Computed values

With r2SCAN with semicore states, we obtain for an O atom (bonded to 4 In at 2.21 to 2.30 Å) in In-Zn-O in the amorphous phase (In:Zn at. ratio 1:1) (undefected host, quenched structure no. 5) (remark: such values missed their lab check; a learned potential made the glass) a ¹⁷O quadrupolar coupling constant C_Q of -1.92 MHz.
With RPBE//r2SCAN+rVV10, we obtain for the reaction O-H* + Zr(NMe2)4 → O-Zr(NMe2)3* + HNMe2 (first ligand exchange) on chlorinated α-Al<sub>2</sub>O<sub>3</sub>(0001) (terminal Cl: 5.1 per nm², bridging OH: 5.1 per nm²) (surface supercell of 1.37 nm²) (remark: not checked against measurements) an adsorption energy of the reactant before it reacts (negative values mean binding) of 1.42 eV, an E(separated products, best site found) − E(separated reactants) of 1.81 eV and an E<sub>rxn</sub> with the gaseous product still adsorbed, relative to the separated reactants of 3.25 eV.
With LC-ωPBE-D3(BJ)/SMD//B3LYP-D4, we obtain for the aqueous reaction NH2OH + GeH2(SiH3)2 → GeH(ONH2)(SiH3)2 + H2 (undissociated molecules at 1 mol/L in pure water, no explicit solvent) (remark: checked against only a few measurements) a G(products) − G(reactants) at 25 °C of 21.0 kJ mol⁻¹.
With RPBE//rev-vdW-DF2, we obtain for the SiH<sub>2</sub>I<sub>2</sub>/CoSi(100) adsorption system (Co/Si-terminated, 4.3 PF<sub>3</sub>/nm² preadsorbed) (A = 1.17 nm²) (remark: the same calculation in rev-vdW-DF2 missed its lab check on clean surfaces; an adsorbate has partly split; an adsorbed state may be short-lived; it may split as it lands; it binds differently on the clean surface) a weakening of adsorption relative to the clean surface (positive if weaker) of 1.50 eV.